Computed values

DFT (r2SCAN) predicts that BaO6Sr2Te (space group P21/c, monoclinic) has a conduction-band effective mass of 0.51 mₑ.
hybrid DFT (HSE06) gives AsFeSe (space group P21/c, monoclinic) a calculated E_gap of 1.14 eV. Measurements on it find a band gap of 0.6 eV (arsenopyrite type, ceramic, thermal gap, from resistivity at 600-900 K, resistivity vs temperature).